Computed values

1. LaAg$_{3}$Al$_{2}$ (#191): MS-PBEl density of states within about 0.2 eV of the Fermi level 0.527 states/eV per atom
2. WPd7 (Fm-3m): PBEsol density of states within about 0.2 eV of the Fermi level 1.010 states/eV per atom
3. beta1-Cu3Al (Fm-3m), +1% uniaxial strain along [111], other dimensions held: r2SCAN density of states within about 0.2 eV of the Fermi level 0.256 states/eV per atom, mean Fermi velocity 12.26 10⁵ m/s, energy relative to the unstrained cell 0.972 meV/atom, uniaxial stress, positive in tension 2.936 GPa
4. Lu$_{3}$As$_{2}$Se (#164): HSE06 density of states within about 0.2 eV of the Fermi level 0.200 states/eV per atom